DFT results

Pt3Ag2 (R-3m, No. 166), (10-11) face, slab thickness = 9.6 Å
functional: DFT-PBEsol
work function: 5.15 eV

Sr2CuGe2 (C2/m, No. 12)
functional: PET-OMat-S (machine-learned potential)
volume: 25.9 Å³/atom

ordered Ga0.875Al0.125As (Fmm2, No. 42), Sn_Ga (site 1 of 3), site fraction 1/21
functional: r2SCAN+rVV10
computed widest gap near the Fermi level: 1.034 eV
computed gap between filled and empty levels: 0.000 eV

Ga7AlP4As4 (R3m, No. 160)
functional: PET-OMat-S (machine-learned potential)
bulk modulus: 67 GPa

Ag7Al (P4/mmm, No. 123), Ge_Al, site fraction 1/4
functional: OFR2
remark: doubtful: it includes the strain energy of another functional's geometry
substitution energy: 0.70 eV

TiCo6Al5 (Cmmm, No. 65), neutral V_Al (site 2 of 3), supercell size: 36 atoms
functional: DFT-HSE06
density of states within about 0.4 eV of the Fermi level: 0.257 states/eV per atom

3R-CuInO2, Zr_In, site fraction 1/7
functional: DFT-PBEsol
computed widest gap near the Fermi level: 0.474 eV
computed gap between filled and empty levels: 0.000 eV

ZrPt2Si2 (P4/nmm, No. 129), (100) face, slab thickness = 7.8 Å
functional: DFT-PBEsol
surface energy: 1.90 J/m2

ScFe4Ga (F-43m, No. 216), Co_Fe, site fraction 1/16
functional: DFT-PBEsol
density of states within about 0.4 eV of the Fermi level: 0.825 states/eV per atom
spin polarisation near the Fermi level: -10.74 %
net spin moment of the cell: 24.22 μB
largest spin moment on one atom: 1.730 μB

PtZnCo7 (Imm2, No. 44)
functional: DFT-PBEsol
remark: doubtful
energy of mixing from PtZn8 and PtCo8 in the I4/mmm structure: 3.366 meV/atom

HgCoC4N4S4 (C2), neutral H interstitial, 28-atom cell
functional: mBEEF
net spin moment of the cell: 5 μB
largest spin moment on one atom: 2.588 μB

Al7BSb8 (Imm2, No. 44)
functional: DFT-r2SCAN
hole mass (harmonic mean over directions): 0.321 m_e
energy of mixing from AlSb and BSb in the P42/mnm structure: 66.26 meV/atom

TaMo2 (P4/mmm, No. 123), (110) face, slab thickness = 6.7 Å
functional: vdW-DF3-opt1
remark: doubtful: it includes the strain energy of another functional's geometry
surface energy: 3.24 J/m2

Ag2SeO3 (P2_1/c, No. 14), Ga_Se, site fraction 1/8
functional: r2SCAN+rVV10
remark: doubtful: it includes the strain energy of another functional's geometry
substitution energy: -0.37 eV

SrGe2P2 (R-3m)
functional: rVV10
density of states within about 0.4 eV of the Fermi level: 0.077 states/eV per atom

HfFeGa5 (P4/mmm, No. 123)
functional: DFT-r2SCAN
density of states within about 0.4 eV of the Fermi level: 0.366 states/eV per atom